First-principles data

Formula; Symmetry; System; Method; Work function [eV]; lab value
LaOs4B4(100) slab; No. 86; -; r²SCAN+rVV10; 5.1; -
LaMg2Ga2(110) slab; No. 123; -; r²SCAN; 3.6; -
YMg2Si2; P4/mmm; (111) surface; r²SCAN; 3.8; -
Sc2Au(001) slab; No. 62; -; r²SCAN; 3.0; -
W2OsB2; Pnnm; (100) surface; r²SCAN+rVV10; 5.0; -
CaIr2Si2(001) slab; No. 139; differently terminated; r²SCAN+rVV10; 2.2; -
LaMg2Ge2(111) slab; No. 123; -; r²SCAN; 3.8; -
AlB2-type HfB2(10-11) slab; -; -; r²SCAN+rVV10; 4.3; HfB2 (P6/mmm): work function 3.83 eV
Mo2OsB2(110) slab; No. 58; -; r²SCAN+rVV10; 4.8; -
Heusler Cu2HfAl(211) slab; No. 225; -; r²SCAN+rVV10; 4.0; -
Sc3GaO(110) slab; No. 221; -; r²SCAN+rVV10; 3.0; -
hexagonal ReB2(21-30) slab; -; -; r²SCAN+rVV10; 4.9; -